{"formula": "ordered W0.6Mo0.4", "sg": "Fmmm, no. 69", "case": "ε_biax = -3% in the (001) plane", "xc": "SCAN", "density of states within about 0.2 eV of the Fermi level [states/eV per atom]": 0.480}
{"formula": "HfSiN", "sg": "Cmmm, no. 65", "xc": "PBE", "density of states within about 0.2 eV of the Fermi level [states/eV per atom]": 0.520}
{"formula": "TlGaBi2", "sg": "P4/mmm", "xc": "r²SCAN", "density of states within about 0.2 eV of the Fermi level [states/eV per atom]": 0.485}
{"formula": "In2SbBi", "sg": "P4mm, no. 99", "xc": "vdW-DF2", "density of states within about 0.2 eV of the Fermi level [states/eV per atom]": 0.278, "mean Fermi velocity [10⁵ m/s]": 6.527}